Compound  Space group  Functional  Atomic volume [Å^3/atom]
Y2CoGe  #38  DFT-r2SCAN  22.1
Ba2MgS3  #62  r²SCAN+rVV10  27.5
Mg5Au4Bi  P4/mmm  DFT-r2SCAN  19.3
Cs2CrS3  Cmce  r²SCAN+rVV10  32.5
Y2SbTe  #123  r²SCAN+rVV10  29.2
MnPt4Zn3  #139  DFT-r2SCAN  14.3
La2Rh2Zn  #71  DFT-r2SCAN  21.9
KMgInP2  #12  r²SCAN+rVV10  27.1
AgBiOS  #54  DFT-r2SCAN  18.1
ordered La3AsTe1.5Se0.5  #12  r²SCAN+rVV10  31.3
CsNaZnS2  #15  r²SCAN+rVV10  25.8
CsNa2CrS4  #121  r²SCAN+rVV10  27.1